{"formula": "HgZnSiTe4", "sg": "I-4, No. 82", "xc": "r2SCAN+rVV10", "volume [Å³ per atom]": 30.6}
{"formula": "dilithium tetrafluoroberyllate", "sg": "I-42m, No. 121", "xc": "r2SCAN+rVV10", "bulk modulus K [GPa]": 46}
{"formula": "CsAlS2", "sg": "C2/c", "xc": "r²SCAN", "volume [Å³ per atom]": 31.3}
{"formula": "Li2MgF4", "sg": "Cmmm", "case": "no spin", "xc": "r2SCAN+U", "E_form [eV atom⁻¹]": -3.39}
{"formula": "Th4Ge3", "sg": "R-3m", "xc": "r²SCAN", "remark": "the magnetic order is undecided", "largest site-resolved magnetic moment [μB]": 0.24, "magnetic polarization J [T]": 0.00, "spin polarization ratio at the Fermi energy (absolute value) [%]": 0.0, "ferromagnetic stabilization energy relative to the lowest competing magnetic order [meV per magnetic atom]": -1}
{"formula": "Li2AgF3", "sg": "P-3m1, No. 164", "xc": "r²SCAN", "frequency of the highest optical mode at q = 0 neglecting LO–TO splitting [cm^-1]": 588, "position of the strongest Raman peak between 120 and 400 cm⁻¹ [cm^-1]": 331, "dS/dΩ of the strongest Raman line within 120–400 cm⁻¹ [10⁻⁹ per cm and steradian]": 139.2, "total Raman scattering efficiency in the 120–400 cm⁻¹ range (excluding LO modes) [10⁻⁹ per cm and steradian]": 139.4, "area of the most intense Raman band in the 120–400 cm⁻¹ range as a percentage of the full-spectrum area [%]": 77}
{"formula": "LiBa4Ta3O12", "sg": "R3m, No. 160", "case": "window: 120 400", "xc": "PBEsol", "position of the strongest Raman peak between 120 and 400 cm⁻¹ [cm^-1]": 259, "dS/dΩ of the strongest Raman line within 120–400 cm⁻¹ [10⁻⁹ per cm and steradian]": 156.5, "total Raman scattering efficiency in the 120–400 cm⁻¹ range (excluding LO modes) [10⁻⁹ per cm and steradian]": 398.3, "area of the most intense Raman band in the 120–400 cm⁻¹ range as a percentage of the full-spectrum area [%]": 7, "frequency of the highest optical mode at q = 0 neglecting LO–TO splitting [cm^-1]": 813}
{"formula": "ScIr2In", "sg": "Fm-3m, No. 225", "xc": "r²SCAN", "room-temperature resistivity [uOhm cm]": 7.5}
{"formula": "LiSrP", "sg": "Pnma, No. 62", "xc": "PBEsol", "mass density [g/cm3]": 3.31}
{"formula": "TaRhP", "sg": "Pnma, No. 62", "xc": "r²SCAN", "E_form [eV atom⁻¹]": -0.86}
{"formula": "RbCu4Se3", "sg": "P4/mmm", "xc": "r2SCAN+rVV10", "E_form [eV atom⁻¹]": -0.45}
{"formula": "Ti2InN", "sg": "P63/mmc", "xc": "PBEsol", "logarithmically averaged phonon energy ħω_log [meV]": 27.5, "London penetration depth λL in the clean limit [nm]": 72, "clean-limit coherence length [nm]": 645, "superconducting gap anisotropy on the Fermi surface [%]": 147, "λ⟨ω²⟩ [meV²]": 489}